rev-vdW-DF2 predicts that CCO adsorbed on W(110) has a shortest bond from adsorbate C to surface W of 2.04 Å, a shortest bond from adsorbate O to surface W of 2.19 Å, a C-C bond length within the adsorbate of 1.38 Å and a C-O bond length within the adsorbate of 1.29 Å.